Simulation summary

formula & space group & functional & specific surface energy [J/m2] \\
\hline
Ta$_{3}$Fe$_{3}$AlSi$_{5}$(112) & Immm & r2SCAN meta-GGA & 2.32 \\
Fe$_{6}$Ga(11$\bar{2}$3) & R$\bar{3}$m & r2SCAN meta-GGA & 2.39 \\